Formula	Symmetry	Case	Method	Remark	Result
NbMoB	Cmcm	-	BLYP	doubtful: it includes the strain energy of another functional's geometry	enthalpy of formation -0.4 eV/atom
GaAl4As2Sb3	I-4m2	-1.5% biaxial strain in the (001) plane	r2SCAN+D4	-	reciprocal of the direction-averaged inverse hole effective mass 0.205 m₀; total energy per atom referenced to zero strain 3.773 meV/atom; average in-plane stress (tensile positive) -1.548 GPa